Relaxed structures from a DFT study of interstitial H near the interface of SiO2 on Si(001)

They can include metastable forms and reference structures, such as a clean host or a free molecule. Learned potentials proposed many of the starting structures, and made any amorphous part.

A periodic cell (H13O172Si332, charge -1), relaxed in HSE06:
517
Lattice="12.1738 12.1738 0 -12.1738 12.1738 0 -0.3008 0.1299 29.8115" pbc="T T T"
O 0.971 8.332 0.033
O 0.971 20.506 0.037
O 5.98 6.083 0.133
Si -2.802 11.265 0.132
Si 9.373 11.265 0.134
O 5.983 18.256 0.133
O -8.348 13.553 0.251
O 3.823 13.552 0.252
Si 2.465 8.956 0.421
Si 2.467 21.128 0.423
O -1.738 10.118 0.511
O -1.737 22.292 0.516
Si -9.9 13.1 0.57
Si 2.271 13.098 0.57
Si 4.49 5.563 0.655
Si -4.704 6.626 0.697
Si -0.445 7.688 0.655
Si -5.042 10.574 0.655
Si 7.133 10.573 0.657
Si -6.869 14.092 0.722
Si 5.302 14.09 0.723
Si 4.494 17.732 0.65
Si -4.707 18.799 0.698
Si -0.443 19.862 0.663
Si -0.26 3.915 0.768
Si -0.261 16.089 0.77
Si -2.606 3.299 0.93
Si -2.606 15.471 0.93
O -2.304 12.505 1.023
O 9.87 12.507 1.023
Si -9.842 10.983 1.704
Si 2.329 10.983 1.706
Si 3.524 7.348 1.841
Si 3.525 19.517 1.838
Si -1.258 9.442 1.946
Si 1.124 2.438 1.973
Si -0.068 5.88 2.006
Si -4.962 8.597 1.955
Si 7.212 8.596 1.957
Si -6.05 12.254 1.951
Si 6.122 12.253 1.951
Si 1.123 14.611 1.974
Si -0.068 18.052 2.011
Si -1.257 21.617 1.951
Si -3.754 4.979 2.064
Si -7.345 15.915 2.081
Si 4.828 15.914 2.081
Si -3.755 17.152 2.063
Si -2.51 13.577 2.243
Si 9.664 13.578 2.243
Si 0.524 10.419 3.187
Si -7.993 11.562 3.165
Si 4.18 11.561 3.167
Si 0.527 22.594 3.187
Si 2.928 3.147 3.33
Si 1.772 6.648 3.277
Si -6.844 8.014 3.254
Si 5.33 8.015 3.257
Si -3.127 9.1 3.35
Si 2.928 15.32 3.33
Si 1.773 18.82 3.277
Si -1.919 5.565 3.408
Si 9.047 9.097 3.352
Si -5.528 16.464 3.428
Si 6.646 16.463 3.426
Si -1.921 17.737 3.41
Si -0.584 1.784 3.465
Si -4.363 12.866 3.458
Si 7.81 12.865 3.457
Si -0.586 13.957 3.467
Si 1.131 8.552 4.561
Si -7.419 9.806 4.644
Si 4.755 9.807 4.647
Si -8.624 13.4 4.573
Si 3.55 13.399 4.574
Si 1.133 20.725 4.56
Si -1.291 3.683 4.703
Si 2.37 4.923 4.736
Si -6.179 6.184 4.653
Si 5.995 6.184 4.656
Si -3.728 10.965 4.688
Si 8.445 10.964 4.688
Si -0.046 12.112 4.74
Si -1.295 15.855 4.706
Si 2.37 17.094 4.735
Si -0.043 24.287 4.739
Si -2.516 7.352 4.777
Si -4.967 14.662 4.804
Si 7.207 14.661 4.802
Si -2.518 19.523 4.78
Si -0.646 7.977 6.034
Si 2.933 9.159 5.988
Si -5.579 10.372 6.023
Si 6.596 10.371 6.026
Si -10.389 12.79 6.028
Si 1.783 12.787 6.028
Si -6.842 14.014 6.03
Si 5.333 14.012 6.031
Si 4.205 17.707 6.05
Si -0.645 20.149 6.032
Si 2.934 21.333 5.987
Si -3.105 3.079 6.084
Si 0.524 4.311 6.056
Si 4.205 5.535 6.052
Si -4.372 6.742 6.066
Si -1.911 11.56 6.061
Si 10.265 11.559 6.057
Si -3.107 15.252 6.09
Si 0.524 16.482 6.054
Si -4.373 18.914 6.072
Si 1.145 2.461 7.374
Si -3.742 4.91 7.413
Si -0.071 6.14 7.399
Si 3.568 7.357 7.39
Si -4.971 8.563 7.415
Si 7.202 8.562 7.42
Si -1.294 9.76 7.429
Si -9.815 10.971 7.388
Si 2.358 10.97 7.389
Si -6.191 12.201 7.383
Si 5.984 12.199 7.386
Si -2.506 13.408 7.406
Si 9.67 13.407 7.399
Si 1.142 14.632 7.374
Si -7.397 15.855 7.389
Si 4.776 15.854 7.388
Si -3.746 17.081 7.423
Si -0.071 18.31 7.396
Si 3.568 19.529 7.387
Si -1.293 21.933 7.425
Si -0.681 1.861 8.742
Si 2.956 3.087 8.745
Si -1.904 5.526 8.749
Si -4.358 12.82 8.735
Si 7.824 12.818 8.731
Si -0.681 14.035 8.747
Si 2.955 15.254 8.743
Si 1.752 6.731 8.756
Si -6.787 7.94 8.773
Si 5.386 7.943 8.778
Si -3.135 9.148 8.773
Si 0.53 10.399 8.764
Si -8.003 11.58 8.752
Si 4.171 11.576 8.754
Si -5.576 16.452 8.766
Si 6.603 16.452 8.754
Si -1.901 17.697 8.751
Si 1.752 18.9 8.752
Si -3.13 21.321 8.774
Si 0.53 22.573 8.761
Si -1.279 3.693 10.101
Si 2.371 4.905 10.117
Si -2.542 7.309 10.13
Si 1.122 8.554 10.097
Si -7.393 9.77 10.115
Si 4.778 9.77 10.122
Si -3.748 11.004 10.093
Si 8.435 11.002 10.093
Si -12.251 12.233 10.115
Si -0.078 12.233 10.118
Si -8.614 13.427 10.093
Si 3.557 13.422 10.094
Si -4.945 14.637 10.118
Si 7.234 14.641 10.104
Si -1.281 15.868 10.109
Si 2.367 17.071 10.114
Si -6.195 18.27 10.139
Si 5.983 18.266 10.131
Si -2.538 19.479 10.131
Si 1.12 20.725 10.09
Si -0.704 7.93 11.449
Si -1.927 11.633 11.444
Si 10.256 11.631 11.449
Si -6.789 14.032 11.448
Si 5.396 14.027 11.431
Si 2.944 21.313 11.437
Si -3.114 3.106 11.459
Si 0.559 4.277 11.464
Si 4.159 5.511 11.532
Si -4.363 6.678 11.502
Si 2.943 9.142 11.451
Si -5.569 10.402 11.456
Si 6.613 10.402 11.45
Si -10.432 12.843 11.478
Si 1.742 12.833 11.483
Si -3.116 15.28 11.47
Si 0.563 16.445 11.473
Si 4.166 17.663 11.517
Si -4.359 18.854 11.5
Si -0.699 20.103 11.451
Si -1.352 9.777 12.747
Si -0.036 6.105 12.79
Si 7.182 8.55 12.766
Si -4.991 8.551 12.774
Si -9.844 10.966 12.755
Si 2.326 10.966 12.775
Si -6.182 12.232 12.819
Si 6.001 12.235 12.805
Si -2.495 13.471 12.82
Si 9.676 13.474 12.814
Si 4.798 15.804 12.845
Si -0.044 18.276 12.798
Si 3.526 19.518 12.841
Si -1.346 21.945 12.757
Si 1.183 2.489 12.888
Si -3.734 4.864 12.911
Si 3.522 7.36 12.873
Si 1.181 14.652 12.893
Si -7.379 15.822 12.853
Si -3.745 17.041 12.916
Si -6.806 7.979 14.147
Si -3.19 9.204 14.1
Si 8.982 9.205 14.097
Si 0.474 10.331 14.079
Si -8.038 11.56 14.117
Si 4.159 11.571 14.103
Si 0.499 22.5 14.073
Si -0.683 1.904 14.201
Si -1.822 5.515 14.165
Si 1.705 6.715 14.247
Si 5.38 8.005 14.157
Si -4.354 12.932 14.153
Si 7.827 12.923 14.153
Si -0.678 14.061 14.217
Si -1.831 17.688 14.171
Si 1.731 18.861 14.232
Si -9.138 15.204 14.292
Si 3.048 15.166 14.289
Si -5.617 16.421 14.288
Si 6.571 16.392 14.269
Si -2.466 7.404 15.411
Si -3.808 11.074 15.417
Si 8.376 11.067 15.427
Si -0.085 12.144 15.434
Si -2.473 19.58 15.411
Si -0.097 24.326 15.406
Si -6.211 6.16 15.47
Si 5.944 6.189 15.49
Si 1.019 8.564 15.537
Si -7.403 9.787 15.523
Si 4.78 9.817 15.509
Si 1.053 20.714 15.531
Si -1.255 3.719 15.62
Si 2.496 4.924 15.59
Si 3.584 13.247 15.625
Si -8.587 13.28 15.612
Si -1.266 15.885 15.613
Si 2.49 17.054 15.585
Si -5.041 14.576 15.737
Si 7.142 14.563 15.742
H 3.455 7.608 16.208
Si -4.242 6.593 16.62
Si -4.254 18.774 16.633
Si 6.439 10.923 16.745
Si -1.899 11.435 16.71
Si 10.292 11.419 16.706
Si 2.918 9.105 16.757
Si -9.342 9.348 16.794
Si -5.739 10.933 16.75
Si 1.825 12.132 16.809
Si -10.394 12.272 16.791
Si -0.921 20.617 16.849
Si -3.29 3.562 16.867
Si 0.685 4.321 16.906
Si -0.937 8.469 16.859
Si -3.299 15.739 16.869
Si 0.676 16.438 16.904
Si 4.244 5.692 17.009
Si -6.645 13.221 16.987
Si 5.536 13.205 16.984
Si 4.294 17.739 16.993
O -3.888 5.071 17.103
O -3.879 17.251 17.105
O -1.484 9.949 17.248
O 2.371 10.672 17.201
O -1.423 22.112 17.233
O -9.851 10.813 17.297
O 0.385 5.758 17.605
H 4.787 16.517 17.693
H -7.442 16.59 17.659
O 0.429 17.857 17.657
O -4.34 7.631 17.876
H -2.159 12.32 17.877
H 10.054 12.296 17.883
O -4.335 19.805 17.894
O 6.864 10.147 18.143
O -5.306 10.158 18.145
O 1.036 15.367 18.08
O 3.076 20.588 18.132
O 1.047 3.327 18.153
O 1.349 12.786 18.232
O -10.896 12.924 18.195
O 3.086 8.519 18.327
O -0.801 19.975 18.343
O -2.953 3.119 18.41
O -0.841 7.838 18.364
O -2.967 15.286 18.409
Si 4.146 19.467 18.631
Si 4.13 7.34 18.715
Si -0.477 6.349 18.828
Si -5.152 8.678 18.784
Si 7.026 8.679 18.808
Si -0.464 18.488 18.836
O -6.638 8.067 18.944
Si 1.587 2.088 19.027
O -1.82 5.48 18.99
O 5.563 8.056 19.036
Si 1.597 14.168 19.003
O -1.817 17.639 18.993
Si -7.572 13.512 19.201
Si 4.612 13.491 19.196
O 3.199 14.333 19.227
O -8.979 14.357 19.237
Si -2.512 4.155 19.582
Si -2.514 16.313 19.584
O -7.861 12.021 19.816
O 4.34 12.006 19.826
O 3.722 18.888 20.115
O 0.393 6.336 20.169
O 3.722 6.723 20.194
O -4.348 8.822 20.175
O 7.868 8.847 20.179
O -6.547 14.282 20.194
O 5.629 14.285 20.183
O 0.392 18.505 20.185
O 0.78 1.983 20.429
O -3.775 4.632 20.443
O 0.774 14.112 20.401
O -1.42 3.413 20.475
O -1.413 15.56 20.456
O -3.764 16.792 20.459
H -10.046 11.004 20.618
H 2.142 10.986 20.608
O -6.087 17.895 20.825
O 6.08 17.91 20.798
H 2.393 7.987 21.072
O -3.46 11.132 21.124
O 8.733 11.153 21.148
Si -8.713 11.397 21.069
Si 3.472 11.373 21.065
O -1.59 13.029 21.133
O 10.591 13.054 21.142
O -4.178 13.623 21.098
O 8 13.641 21.098
Si -0.636 14.348 21.148
H 2.409 20.112 21.059
Si -0.638 2.205 21.167
Si 4.723 6.356 21.418
Si 4.704 18.53 21.375
Si -4.909 4.919 21.526
Si -4.055 9.682 21.51
Si 8.133 9.701 21.521
Si -5.627 14.186 21.516
Si 6.544 14.195 21.508
Si -4.899 17.08 21.542
Si 0.541 6.953 21.646
O 1.692 8.075 21.724
O -7.959 10.114 21.703
O 4.22 10.094 21.716
Si -3.063 12.595 21.653
Si 9.117 12.622 21.664
Si 0.538 19.131 21.657
O 1.721 20.222 21.721
O -0.854 7.629 22.074
O -5.449 15.672 22.122
O 6.708 15.688 22.104
O -0.838 19.849 22.069
O -7.14 7.698 22.199
O 5.085 7.689 22.248
O -8.829 12.53 22.224
O 3.352 12.514 22.217
O 4.034 5.23 22.346
O -5.449 9.791 22.308
O 6.735 9.811 22.309
O 4.01 17.404 22.298
O -2.98 9.01 22.486
O -2.975 21.202 22.511
O 0.827 5.693 22.623
Si -6.939 9.251 22.591
Si 5.255 9.251 22.606
O -6.317 13.242 22.648
O 5.857 13.255 22.643
O 0.792 17.872 22.639
O -0.396 2.664 22.7
O -0.391 14.819 22.678
O -4.407 5.812 22.78
O -4.393 17.975 22.793
O -2.204 4.575 23.21
Si -1.795 8.225 23.219
Si -7.837 13.306 23.227
Si 4.333 13.308 23.213
O -8.269 14.854 23.207
O 3.893 14.857 23.176
O -2.184 16.747 23.203
Si -1.785 20.415 23.227
O -3.129 12.673 23.271
O 9.046 12.72 23.28
Si -8.281 16.404 23.601
Si 3.883 16.408 23.565
Si -1.159 3.519 23.84
Si -1.155 15.671 23.821
Si -3.226 5.641 23.869
Si -3.202 17.811 23.872
O -2.461 7.038 24.103
O -2.434 19.208 24.097
Si 1.099 5.319 24.158
O -0.917 9.146 24.227
O -7.174 9.416 24.194
O 5.017 9.426 24.209
Si 1.085 17.481 24.166
O -0.904 21.327 24.241
O 2.473 4.512 24.301
O 2.471 16.693 24.275
O -0.862 12.409 24.478
O 11.306 12.415 24.489
Si -2.315 13.097 24.589
Si 9.861 13.12 24.605
O -0.072 4.337 24.708
O -7.928 12.619 24.698
O 4.243 12.637 24.693
O -2.063 14.685 24.718
O -0.066 16.472 24.706
O -7.117 16.685 24.697
O 5.047 16.697 24.659
O -2.048 2.53 24.753
O 1.158 6.674 25.019
O -10.474 11.996 24.982
O 1.703 11.992 24.981
O 1.135 18.828 25.038
O 4.815 7.054 25.17
O 4.806 19.227 25.158
O -3.775 5.104 25.282
O -3.744 17.279 25.29
Si -6.738 8.508 25.465
Si 5.445 8.509 25.474
O -5.115 8.503 25.634
O 7.067 8.501 25.644
Si 0.228 12.148 25.625
Si -11.946 12.155 25.63
Si -0.997 9.366 25.836
Si -9.085 12.274 25.776
Si 3.092 12.278 25.772
Si -0.992 21.547 25.85
Si 4.962 5.614 25.875
O -3.096 12.627 25.901
O 9.073 12.639 25.909
Si 4.946 17.782 25.855
O -2.582 9.411 26.126
O -2.578 21.592 26.133
O -0.243 10.736 26.3
O -0.239 22.918 26.312
Si 1.133 7.371 26.47
O 2.267 8.522 26.515
Si 1.125 19.539 26.482
O 2.265 20.685 26.513
O 0.327 1.306 26.598
O -0.297 8.125 26.624
Si -4.098 9.269 26.643
O 0.324 13.471 26.596
O -0.298 20.304 26.641
Si 8.081 9.271 26.651
O -8.874 11.002 26.743
O 3.313 11.007 26.738
O 2.914 13.563 26.75
O 6.28 17.899 26.744
Si -4.42 5.073 26.754
O 3.704 5.23 26.791
O -4.699 10.763 26.829
O 7.477 10.764 26.834
O -9.255 13.562 26.75
Si -4.4 17.25 26.758
O 3.685 17.393 26.765
O -5.869 17.912 26.751
O -7.362 8.985 26.884
O 4.818 8.984 26.894
Si -3.875 12.105 27.194
Si 8.298 12.107 27.2
O -4.696 15.735 27.213
O 7.469 15.731 27.213
Si -8.857 9.477 27.266
Si 3.323 9.484 27.268
Si -10.603 14.097 27.48
Si 1.565 14.093 27.479
O 1.766 3.544 27.636
O 1.402 6.198 27.573
O 1.757 15.714 27.636
O 1.4 18.37 27.588
Si 2.492 5.003 27.821
O -3.452 5.89 27.769
O -4.876 13.222 27.768
O 7.294 13.219 27.779
Si 2.49 17.17 27.817
O -3.435 18.064 27.777
O -4.01 8.479 28.047
O -4.002 20.656 28.055
O -2.84 11.736 28.378
O 9.336 11.736 28.38
Si -4.874 14.696 28.427
Si 7.296 14.696 28.431
Si -3.437 7.159 28.808
Si -3.433 19.334 28.814
O -9.163 9.383 28.854
O 3.01 9.392 28.855
O -10.884 13.39 28.91
O 1.286 13.386 28.91
H -0.165 4.278 29.169
H -6.132 10.49 29.226
H 6.044 10.488 29.227
H -0.163 16.454 29.171
O 3.162 5.174 29.288
O -1.911 7.43 29.346
O -6.268 14.768 29.262
O 5.902 14.77 29.265
O 3.178 17.339 29.275
O -3.61 14.99 29.381
O 8.561 14.995 29.381
O -1.909 19.606 29.356
